DFT results

Within HSE06, a C vacancy near the interface of SiO2 on 4H-SiC(11-20) (on the 4H-SiC side, 2.2 Å from interface 2, site with 4 Si nearest neighbors) (remark: one site in one model; a metastable level; the defect moves or rebonds away from this site; a charge may be bound only by the small cell; this method missed its lab check) is found to have a defect level (-1/-2) above E_V of 4H-SiC of 3.08 eV, a -1/-2 defect level measured down from the conduction-band bottom of 4H-SiC of 0.05 eV, an E(-1/-2) − E_V, with E_V of amorphous SiO2 of 5.20 eV and a trap depth below the conduction band of amorphous SiO2, -1/-2 transition of 2.27 eV.